Within a mean-field microkinetic model on r²SCAN+rVV10//rev-vdW-DF2 (worse than guessing on published processes), thermal ALD of rhodium films on the Rh(111) substrate from the amidinate [Rh(Me-amd)(CO)₂] with consecutive CH₃CH₂I and H₂ steps (doses: 10 Pa for 2 s then 100 Pa for 10 s then 100 Pa for 10 s, with 5 s purges, Me-amd: N,N'-dimethylacetamidinate) (remark: this model missed its lab check; the model has no sink for the precursor's carbon, so any that stays limits growth; no sign that the precursor is stable; the slab's lower magnetic state isn't used) is found to have an upper edge of the ALD window within the scanned range of 50 to 400 °C of 300 °C.
Within a mean-field microkinetic model on rev-vdW-DF2 (worse than guessing on published processes), thermal ALD of molybdenum films on Mo(321) from Mo(C₆H₆)₂, with O₃ as the second reactant (doses: 10 Pa for 2 s then 100 Pa for 10 s, with 5 s purges) (remark: this model missed its lab check; every site acts as a step edge in the model; the precursor already loosens a ligand as it lands; the model has no sink for the precursor's carbon, so any that stays limits growth; no sign that the precursor is stable; saturation is unsure, as dense layers rebuild the surface; rests on which adsorbates are assumed to crowd each other; the precursor may go on decomposing, so the real window may end far lower; the film may be impure; by-products leave only because the model's crowding weakens their binding) is found to have an upper edge of the ALD window within the scanned range of 50 to 400 °C of 400 °C.
the thermal ALD recipe for Ru on Ru(101̄5) (Ru(acac)3 dose, purge, HCOOH dose, purge) (doses: 10 Pa for 2 s then 100 Pa for 10 s, with 5 s purges, acac: acetylacetonate) was studied in a mean-field microkinetic model on RPBE//rev-vdW-DF2 (worse than guessing on published processes) (remark: this model missed its lab check; every site acts as a step edge in the model; the precursor already loosens a ligand as it lands; the model has no sink for the precursor's carbon, so any that stays limits growth; no sign that the precursor is stable), where its upper edge of the ALD window within the scanned range of 50 to 400 °C equals 400 °C.
thermal ALD of Ir on Ir(111) using CpIr(1,3-butadiene) and O₃ (doses: 10 Pa for 2 s then 100 Pa for 10 s, with 5 s purges) was studied in a mean-field microkinetic model on r²SCAN+rVV10//rev-vdW-DF2 (worse than guessing on published processes) (remark: this model missed its lab check; the model has no sink for the precursor's carbon, so any that stays limits growth; no sign that the precursor is stable; saturation is unsure, as dense layers rebuild the surface), where its upper edge of the ALD window within the scanned range of 50 to 400 °C equals 400 °C.